[r2SCAN] U3Zr2C5 (No. 12): bulk modulus = 163 GPa
[r2SCAN] BiAlSn2O8 (No. 71): bulk modulus = 193 GPa
[r2SCAN] Y3Ga2 (No. 127): bulk modulus = 65 GPa
[r2SCAN] Sr4Ce4O11(O2) (No. 6): bulk modulus = 117 GPa